Computed values

Calculations on the reaction SiH2Cl* + H* → SiH2* + HCl(g) (elimination from an adsorbed fragment; the group's Cl leaves with the other site's H, and its Si atom bonds to that site) at neighbouring atoms of two dimers in one row (Si-SiH2Cl and Si-H) on otherwise H-covered Si(001)-2×1 (2.36 nm² cell) with transition-state theory on r²SCAN+rVV10 (remark: not checked against measurements) yield a log10 k_IS→TS (k in s⁻¹, IS = start of the path) at 400 °C of -7.7, a log10 k_IS→TS (k in s⁻¹, IS = start of the path) at 600 °C of -2.9, a log10 k_IS→TS (k in s⁻¹, IS = start of the path) at 800 °C of 0.2 and a log10 k_IS→TS (k in s⁻¹, IS = start of the path) at 1000 °C of 2.3.